First-principles data

Mg$_{3}$P$_{2}$ in Pn$\bar{3}$m, #224, Se$_{P}$ center, x_Se = 12.5%
functional: DFT-r2SCAN
calculated largest energy gap near the Fermi level: 0.801 eV
calculated gap between the highest occupied and lowest unoccupied levels: 0.000 eV
experiment: undoped Mg3P2 (Ia-3): band gap 1.6 eV (approximate value)

TaGe$_{2}$, slab model of the (0001) surface, thickness: approx. 9 Å
functional: rSCAN
density of states within about 0.2 eV of the Fermi energy: 0.759 states/eV per atom